{"formula": "RaRhF₅", "sg": "Immm", "xc": "HSE06", "calculated lowest direct bandgap [eV]": 2.53, "calculated SOC-corrected band gap [eV]": 2.28, "calculated spin-orbit-corrected direct band-gap energy [eV]": 2.54}